First-principles data

Within r²SCAN, tetragonal BeAgVO$_{4}$ (I-4) is found to have a length of lattice vector a of 4.878 Å and a unit-cell edge length c of 7.584 Å. A (100)-oriented slab of ScGeO (about 7 Å thick (on the ordered crystal's own axes), with La for the outermost Sc) was studied in HISS, where its theoretical band-gap energy equals 0.00 eV. Within PBEsol, a tin atom occupying a gallium lattice site in orthorhombic BaAu$_{2}$GaGe (Cmme) (1 in 6) is found to have an electronic density of states near the Fermi level (within about 0.4 eV) of 0.478 states/eV per atom. A sulfur atom occupying an oxygen lattice site in tetragonal Ba$_{2}$IrO$_{4}$ (P4/mmm) (1 in 16) was studied in PBEsol (remark: not the ground state; doubtful: the moment doesn't fit the electron count, so bands are partly filled on this k-mesh), where its electronic density of states near the Fermi level (within about 0.4 eV) equals 0.469 states/eV per atom, its spin polarization ratio near the Fermi energy equals -4.28 %, its total spin moment per cell equals 10.23 Bohr magnetons and its maximum spin magnetic moment on a single atom equals 1.135 Bohr magnetons. Within r²SCAN, an indium atom occupying a gold lattice site in A15 Zr$_{3}$Au (1 in 8) is found to have a substitution energy E$_{sub}$ of 0.32 eV. Within r²SCAN, Hf substituting for Lu in LuCuO2 (R-3m) (1 in 7) is found to have a length of lattice vector a of 3.410 Å, a unit-cell edge length c of 17.10 Å, a mean distance between the dopant and its 6 nearest neighbours of 2.110 Å and a relative change in mean atomic volume of -0.809 %. Within r²SCAN, orthorhombic TiW$_{2}$MoAl$_{12}$ (Pmm2) is found to have an electronic density of states near the Fermi level (within about 0.4 eV) of 0.368 states/eV per atom. the (001) orthorhombic bismuth indate surface (Pnma) (11.2 Å film) was studied in r²SCAN+rVV10, where its conduction band minimum below the vacuum level equals 2.68 eV.